{"compound": "4H-SiC", "space_group": "P63mc", "system": "interstitial Co, 4H polytype, charge 0, spin 1/2, about Cs symmetry", "method": "DD-PBE0 on HSE06 geometries", "remark": "this charge is never the stable one", "net unpaired spin on all carbon atoms combined [electrons]": 0.20, "net unpaired spin on all cobalt atoms combined [electrons]": 0.78, "net unpaired spin on all silicon atoms combined [electrons]": 0.02}